Calculated properties

According to r2SCAN, AlBP2 in P3m1 (under uniaxial strain of -2% in the [11-20] direction) has an energy relative to the unstrained cell of 4.095 meV/atom and a uniaxial stress, positive in tension of -4.112 GPa. At the SevenNet-0 (machine-learned potential) level, CuHgNaSe4Sn in I-4 ((110) biaxial strain, ε = -2.4%) shows an energy relative to the unstrained cell of 4.816 meV/atom and a mean in-plane stress, positive in tension of -1.101 GPa. According to rVV10, hexagonal GeSb4Te7 in P-3m1 (under uniaxial strain of +2.4% in the [1-100] direction) has an energy relative to the unstrained cell of 3.032 meV/atom and a uniaxial stress, positive in tension of 1.237 GPa. According to LDA, Br2CdI2Pb in C2/m (under +3.38% shear between [010] and [001]) has an energy relative to the unstrained cell of 1.396 meV/atom and a shear stress of 0.397 GPa. According to PBEsol, Al2In4PSb5 in P3m1 ((0001) biaxial strain, ε = +3%) has an energy relative to the unstrained cell of 16.52 meV/atom and a mean in-plane stress, positive in tension of 2.709 GPa. At the PBEsol level, Bi2Te2O7 in C2/m (+2% uniaxial strain along [100]) shows an energy relative to the unstrained cell of 2.283 meV/atom and a uniaxial stress, positive in tension of 2.299 GPa. At the r2SCAN+SOC level, GeLu2MgO6 in R3 ((0001) biaxial strain, ε = +2.4%) shows an energy relative to the unstrained cell of 15.38 meV/atom and a mean in-plane stress, positive in tension of 9.057 GPa. At the r2SCAN level, GaO3Si in P-31m (under +2.25% shear between [0001] and [11-20]) shows an energy relative to the unstrained cell of 0.795 meV/atom and a shear stress of 0.992 GPa. According to rVV10, Br6Ca2Pb in C2/m ((001) biaxial strain, ε = -1.2%) has an energy relative to the unstrained cell of 0.985 meV/atom and a mean in-plane stress, positive in tension of -0.392 GPa. According to r2SCAN, Ba2CuFO2 in R-3m (under biaxial strain of +2% in the (0001) plane, other dimensions fixed) has an energy relative to the unstrained cell of 6.999 meV/atom and a mean in-plane stress, positive in tension of 2.493 GPa. At the PET-OMat-S (machine-learned potential) level, B2Cr3V in Fmm2 (under uniaxial strain of +1.6% in the [001] direction) shows an energy relative to the unstrained cell of 2.953 meV/atom and a uniaxial stress, positive in tension of 5.998 GPa. According to PBEsol, GaIn2N6Sc3 in P3m1 (under +3.38% shear between [1-100] and [0001]) has an energy relative to the unstrained cell of 2.500 meV/atom and a shear stress of 1.676 GPa. At the rVV10 level, HgTe in F-43m ((001) biaxial strain, ε = -2.4%) shows an energy relative to the unstrained cell of 3.858 meV/atom and a mean in-plane stress, positive in tension of -0.716 GPa. According to HSE06, As3Ga7N2P2 in R3m ((0001) biaxial strain, ε = -0.75%) has an energy relative to the unstrained cell of 1.314 meV/atom and a mean in-plane stress, positive in tension of -1.522 GPa. At the LDA level, AgGa3As2Se2 in P-4m2 (+1.2% biaxial strain in the (110) plane) shows an energy relative to the unstrained cell of 1.696 meV/atom and a mean in-plane stress, positive in tension of 1.003 GPa. According to PET-OMat-S (machine-learned potential), Rh3NiGa2 in P-3m1 (+0.75% shear strain between [0001] and [11-20]) has an energy relative to the unstrained cell of 0.169 meV/atom and a shear stress of 0.531 GPa. At the HSE06 level, Co2SnZn in Fm-3m (under biaxial strain of +2.4% in the (110) plane, other dimensions fixed) (remark: doubtful) shows an energy relative to the unstrained cell of 8.267 meV/atom and a mean in-plane stress, positive in tension of 3.026 GPa. At the r2SCAN level, Hg6ZnS2Se5 in R3m (+1.12% shear strain between [0001] and [1-100]) shows an energy relative to the unstrained cell of 0.140 meV/atom and a shear stress of 0.146 GPa. According to r2SCAN, FeSi-type RuSi in P213 (+3% uniaxial strain along [001], other dimensions held) has an energy relative to the unstrained cell of 10.62 meV/atom and a uniaxial stress, positive in tension of 8.281 GPa. At the PBEsol level, CdMg2S5Zn2 in I-4m2 ((001) biaxial strain, ε = +1.5%) shows an energy relative to the unstrained cell of 1.890 meV/atom and a mean in-plane stress, positive in tension of 0.923 GPa. At the r2SCAN level, O6Ru2Sr in P-31m ((10-10) biaxial strain, ε = +1.6%) shows an energy relative to the unstrained cell of 2.540 meV/atom and a mean in-plane stress, positive in tension of 1.927 GPa. According to SevenNet-0 (machine-learned potential), Hg3STe3Zn in R3m ((11-20) biaxial strain, ε = +1.2%) has an energy relative to the unstrained cell of 0.220 meV/atom and a mean in-plane stress, positive in tension of 0.571 GPa. At the SG4 level, Mg5S4Te in I-4m2 ((001) biaxial strain, ε = -2%) shows an energy relative to the unstrained cell of 2.414 meV/atom and a mean in-plane stress, positive in tension of -0.826 GPa. According to PBEsol, CuNbO3 in C2/m ((001) biaxial strain, ε = +2%) has an energy relative to the unstrained cell of 3.105 meV/atom and a mean in-plane stress, positive in tension of 1.829 GPa. At the rev-vdW-DF2 level, AsBGaN in P-6m2 (under biaxial strain of +1% in the (0001) plane, other dimensions fixed) shows an energy relative to the unstrained cell of 4.472 meV/atom and a mean in-plane stress, positive in tension of 4.704 GPa. At the LDA+SOC level, metacinnabar (HgS) (under biaxial strain of +3% in the (001) plane, other dimensions fixed) shows an energy relative to the unstrained cell of 18.05 meV/atom and a mean in-plane stress, positive in tension of 3.748 GPa. According to LDA, AlGaS2Se in Cm ((100) biaxial strain, ε = -0.5%) has an energy relative to the unstrained cell of 0.343 meV/atom and a mean in-plane stress, positive in tension of -0.515 GPa. At the LDA level, wurtzite MgSe ((10-10) biaxial strain, ε = +2.4%) shows an energy relative to the unstrained cell of 6.157 meV/atom and a mean in-plane stress, positive in tension of 1.590 GPa. According to r2SCAN, GeLi2MoN4 in I-4 ((001) biaxial strain, ε = -1%) has an energy relative to the unstrained cell of 0.799 meV/atom and a mean in-plane stress, positive in tension of -1.097 GPa. At the PBEsol level, GeO8Zr3 in I-42m (under +0.75% shear between [001] and [110]) shows an energy relative to the unstrained cell of 0.059 meV/atom and a shear stress of 0.231 GPa. At the r2SCAN level, BiGaMg2O6 in R3 ((10-10) biaxial strain, ε = -3%) shows an energy relative to the unstrained cell of 19.13 meV/atom and a mean in-plane stress, positive in tension of -9.575 GPa. At the PBEsol level, wurtzite MgTe in P63mc (+1.5% shear strain between [11-20] and [0001]) shows an energy relative to the unstrained cell of 0.232 meV/atom and a shear stress of 0.148 GPa.